Computed values

compound & system & theory & remark & result \\
\hline
bare Ni(111) substrate & ordered monolayer of the phosphonic acid C7H9O3P (R-PO(OH)2 → RPO3H* + ½ H2, R = benzyl), areal density 3.85 nm⁻², 2-molecule supercell & optB88-vdW on rev-vdW-DF2 geometries & not checked against measurements & average reaction energy per adsorbate (uncoated surface and gas as reference, negative = favourable) -2.11 eV \\
hydroxylated w-ZnO(0001) with a bridging OH coverage of 5.6 nm⁻² & C atom (in C4H10AlO; bonded to 3 H and C; one of 2 alike) of the adsorbed product of the step O-H* + AlMe2(OiPr) → O-AlMe(OiPr)* + CH4, coverage = 0.92/nm2 & HSE06 ΔSCF on r2SCAN+rVV10 geometries & its lab check passed, but had no case like this; the slab has an unscreened polarization field; the slab's own field lowers the top's lines by roughly 0.2 eV against the substrate's; the product may have lower forms & C 1s BE (vs. E_vac of the adsorbate-free surface, one-point calibration to experiment) 288.35 eV \\
reaction TiBr4* + SiI3* → TiBr3* + SiBrI3* on Si-terminated C49-TiSi2(021) (axes a < c < b) & - & rev-vdW-DF2 & this method puts whole depositions too far uphill; an adsorbed state has a lower form, perhaps behind a barrier; the surface itself rearranges; an adsorbate has partly split & reaction energy at infinite separation of the adsorbed species 0.26 eV \\
clean NiAl(110) surface & ordered monolayer of the amine C12H27N (R-NH2 → RNH2*, R = dodecyl), areal density 4.33 nm⁻², 1-molecule supercell & optB88-vdW on rev-vdW-DF2 geometries & this kind of calculation missed its lab check; such changes were mostly too negative; noisy by about 0.05 eV & work function shift relative to the uncoated surface -2.91 eV \\